First-principles data

- Cu2ZnPbS4 (Ama2): GGA-PBEsol density of states within about 0.4 eV of the Fermi level 0.414 states/eV per atom